First-principles data

intermediate in the gas-phase ligand-exchange reaction RhCl(CO)$_2$ + BBr$_3$ → RhBr(CO)$_2$ + BBr$_2$Cl, singlet, with both the old and the new bonds by ωB97X-D3(BJ) -> distance between the Rh and Cl atoms whose bond is broken in the reaction 2.38 Å, MBO of the Rh–Cl bond that breaks in the reaction 0.50, distance between the B and Br atoms whose bond is broken in the reaction 2.10 Å, MBO of the B–Br bond that breaks in the reaction 0.83, r(Rh–Br) for the bond made in the reaction 2.48 Å, Mayer bond order of the new Rh–Br bond made by the reaction 0.56
ligand exchange Rh(acac)(COD) + SiCl$_4$ → Rh(COD)Cl + SiCl$_3$OC(CH$_3$)(CHC(CH$_3$)(O)) in the gas phase, acac: acetylacetonate, cod: 1,5-cyclooctadiene by ωB97X-D3(BJ) -> Rh-Cl distance (new bond, first product) 2.27 Å, MBO of the newly formed Rh–Cl bond in product 1 0.83, charge on Rh in the first product from Hirshfeld population analysis 0.36 e, Si–O internuclear separation for the new bond in the second-listed product 1.72 Å, Mayer bond order between the newly bonded Si and O atoms in the second product 1.65, Hirshfeld charge at the Si center of the second product 0.38 e